Simulation summary

Q: What does DFT-PBEsol give for orthorhombic Ta$_{2}$NbMoB$_{4}$ (tantalum niobium molybdenum boride) in Amm2?
A: The average DOS within approximately ±0.4 eV of the Fermi level is 0.319 states/eV per atom.

Task: estimate the hybrid DFT (HSE06) result for a neutral Cu-on-Fe antisite in TiFeCuAl in F-43m (32-atom cell).
Answer: average DOS within approximately ±0.4 eV of the Fermi level 0.554 states/eV per atom

Task: estimate the hybrid DFT (HSE06) result for arsenic incorporated on the tin sublattice (AsSn) (site 2 of 8) in monoclinic Sn$_{8}$Ge$_{3}$Si$_{5}$ in Pm (substituted fraction x = 1/16).
Answer: average DOS within approximately ±0.4 eV of the Fermi level 0.143 states/eV per atom

Task: estimate the DFT (r2SCAN) result for the neutral tantalum vacancy (VTa) in rhombohedral intermetallic Ta$_{2}$Mo$_{3}$ in R$\bar{3}$m (35-site supercell).
Answer: average DOS within approximately ±0.4 eV of the Fermi level 0.617 states/eV per atom

Q: What does PET-OMat-S (machine-learned potential) give for hexagonal intermetallic Sc$_{3}$IrGa$_{2}$Al$_{3}$ in P$\bar{6}$2m?
A: The elastic stiffness constant C$_{44}$ is 87.60 GPa, the Voigt-Reuss-Hill Poisson ratio ν$_{VRH}$ is 0.222, the isotropic aggregate V$_{P}$ is 5.768 km s⁻¹, the aggregate shear-wave velocity V$_{S}$ is 3.450 km s⁻¹ and the Debye temperature from elastic constants is 435.0 K.

Q: What does rev-vdW-DF2 give for the neutral oxygen vacancy (VO) in tetragonal bismuth oxybromide (supercell size: 24 atoms, reference: pure elements)?
A: The defect formation energy is 3.9 eV.

Task: estimate the r²SCAN+D3(BJ) result for monoclinic SbAs$_{3}$Se$_{8}$ in Cm.
Answer: average distance from As to its 5 nearest neighbors 2.670 Å and average distance from Sb to its 5 nearest neighbors 2.794 Å

Q: What does DFT (r2SCAN) give for Ca2Ga6SiGe in Amm2?
A: The density ρ is 4.943 g/cc, the nearest-neighbor distance averaged over all atoms is 2.661 Å, the unit-cell edge length a is 6.336 Å, the b-axis lattice constant is 6.342 Å, the unit cell dimension c is 10.02 Å and the average distance from Ca to its 18 nearest neighbors is 3.424 Å.

Task: estimate the vdW-DF2 result for LaIrRhSnP in P4/nmm (remark: doubtful: it includes the strain energy of another functional's geometry).
Answer: E$_{f}$ -0.7 eV/atom

Task: estimate the DFT (LDA) result for tetragonal Ti$_{2}$VSi$_{2}$ (titanium vanadium silicide) in P4/mbm.
Answer: average DOS within approximately ±0.4 eV of the Fermi level 0.656 states/eV per atom

Q: What does SevenNet-0 (machine-learned potential) give for Fe3Co2Ni7 in C2?
A: The softest optical mode frequency at q = 0 (negative if unstable) is 99.96 cm⁻¹.

Q: What does DFT-PBEsol give for monoclinic Hg$_{3}$SSe$_{2}$ in Cc?
A: The bulk elastic modulus is 54 GPa.